Calculations on the gas-phase dissociation SnMe2I2⁺ (rearranged) → SnMe2I⁺ + I with ωB97M-V//ωB97X-D3(BJ) (remark: not checked against measurements) yield an energy of dissociation at 0 K of 0.87 eV.

Calculations on Cr on Ge's site in cristobalite-like GeSe2 in I-42d with HSE06 hybrid DFT (remark: less sure for a partly filled d or f shell; a charge may not be stable; the host's gap may be too narrow; this method missed its lab check) yield a (0/+1) level relative to the valence band maximum of 0.03 eV and a donor ionization energy (0/+1) of 2.45 eV.